DFT results

Calculations on Au$_3$Br$_6$CsLi$_2$ in C2/m, no. 12 with DFT (PBEsol) (remark: doubtful) yield a m$_h$* (harmonic average over directions) of 2.198 m_e.

With DFT (r2SCAN), we obtain for zirconium germanate (ZrGeO$_4$) in I$\bar{4}$m2, no. 119 a m$_h$* (harmonic average over directions) of 4.723 m_e.

Calculations on RbPbI3 in I4/mcm with DFT (PBEsol) yield a m$_h$* (harmonic average over directions) of 0.205 m_e.

Calculations on Ge$_2$H$_3$KO$_5$ in P1, no. 1 with DFT (PBEsol) (remark: doubtful) yield a m$_h$* (harmonic average over directions) of 2.738 m_e.

Calculations on BaCd$_2$Sb$_4$Sr$_3$ in Cm, no. 8 with DFT (r2SCAN) yield a m$_h$* (harmonic average over directions) of 0.259 m_e, a maximum zone-centre vibrational frequency of the computational cell of 144.6 cm^-1 and a formation energy referenced to the Cmc21 phases of Ba$_2$CdSb$_2$ and Sr$_2$CdSb$_2$ of 16.08 meV per atom.

With MS1, we obtain for HfN$_2$O$_4$Y$_2$Zr in C2, no. 5 a m$_h$* (harmonic average over directions) of 1.059 m_e.

Calculations on CaO$_6$TeZr in P312, no. 149 with optPBE-vdW (remark: doubtful) yield a m$_h$* (harmonic average over directions) of 5.594 m_e.

Calculations on Cl$_3$HRb$_4$ in Cmmm, no. 65 with DFT (PBEsol) (remark: doubtful) yield a m$_h$* (harmonic average over directions) of 4.481 m_e.

With AM05, we obtain for CdTiN2 in R-3m a m$_h$* (harmonic average over directions) of 0.313 m_e.

Calculations on HNaTe in P2$_1$/m, no. 11 with TASK (remark: doubtful) yield a m$_h$* (harmonic average over directions) of 0.743 m_e.

Calculations on BCNa in P$\bar{6}$m2, no. 187 with PBEsol+D3(BJ) yield a m$_h$* (harmonic average over directions) of 0.359 m_e, a G$_{VRH}$ of 118.4 GPa, a VRH Young's modulus of 280.1 GPa, an elastic stiffness c11 of 516.9 GPa and an elastic stiffness c12 of 78.95 GPa.

Calculations on nickel niobate (NiNb$_2$O$_6$) in C2/m, no. 12 with DFT (r2SCAN) (remark: doubtful) yield a m$_h$* (harmonic average over directions) of 1.384 m_e.